Formula, Space group, System, Method, Remark, Result
Hf3S (hafnium sulfide), "P6322, hexagonal", -, DFT-PBEsol, -, "near-Fermi-level density of states (DOS, window half-width ≈ 0.2 eV) 0.535 states/eV per atom; Voigt–Reuss–Hill shear modulus 45.93 GPa; Young's modulus (Voigt–Reuss–Hill average) 123.7 GPa; elastic tensor component C11 193.9 GPa; elastic tensor component C12 97.65 GPa; elastic tensor component C13 112.2 GPa"
γ-Cu9In4, -, at 2.5 gigapascals, PET-OMAD-S (machine-learned potential), without LO-TO splitting, top zone-centre optical mode 238 cm⁻¹
Pt4Zr4CN, "C2/m, monoclinic", -, PET-OMat-S (machine-learned potential), -, ΔHf 0.22 eV/atom
SrIr3Zn2, P6/mmm, -, SevenNet-0 (machine-learned potential), -, lowest ω_opt(Γ) (< 0 if imaginary) -40.59 cm⁻¹
Y3Ru2Pb intermetallic, "P4/mmm, tetragonal", -, DFT-HSE06, -, lowest ω_opt(Γ) (< 0 if imaginary) 57.42 cm⁻¹
LiHTe, "Pmc21, orthorhombic", -, rev-vdW-DF2, -, hole eff. mass (directional harmonic avg.) 0.512 mₑ
BeCd3SeTe3, "Cm, monoclinic", -, DFT-HSE06, -, computed direct band gap 1.640 eV
CrFeCo4Al2 intermetallic, "R-3m, rhombohedral", -, DFT-HSE06, -, volume 11.9 Å³ per atom